Simulation summary

| compound | symmetry | system | method | remark | density of electronic states g(E) within roughly 0.4 eV on either side of the Fermi level [states/eV per atom] |
|---|---|---|---|---|---|
| LaZrTe₃ | C2/m | W(Zr) defect, site fraction 1/6 | r²SCAN | - | 0.386 |
| BaCuO₂ | P3₁21 | V(Cu)× defect, calculated in a cell of 36 atoms | HSE | - | 0.252 |
| TiMoS₂Se₂ | P3m1 | V(Ti)× defect, calculated in a cell of 24 atoms | GFN1-xTB (tight binding) | doubtful: it relaxed to a cell whose proportions differ from the given one's by over 8% | 0.343 |
| Hf₃Cu₄Si₂ | P6̄2m | - | HSE03 | - | 0.273 |
| Au₇AgIn₂Sn₂ | C2/m | - | HSE12 | - | 0.292 |
| Nb₃Ir₄Zn | P4/mmm | In(Zn) defect, site fraction 1/4 | r²SCAN | - | 0.730 |
| CaPt₃B | Pm | Bᵢ× defect, calculated in a cell of 30 atoms | HSE03 | - | 0.217 |
| Ca₂Zn₂In | P4/mbm | - | DFT-LDA | - | 0.595 |
| Chevrel phase CaMo₆Se₈ | - | P(Se) defect (next to 1 Ca and 3 Mo), site fraction 1/16 | N12 | - | 0.474 |
| Sr₃Ta₂TiO₉ | P3̄m1 | N(O) defect (next to 2 Ta), 3.7% N doping | OFR2 | - | 0.215 |
| Ca₅Al₄ | C2/m | V(Al)× defect (next to 2 Al), calculated in a cell of 36 atoms | r2SCAN+rVV10 | - | 0.632 |
| Hf2S | P63/mmc | Nb substituting for Hf, 1 in 16 | rMS-RPBEl | - | 0.512 |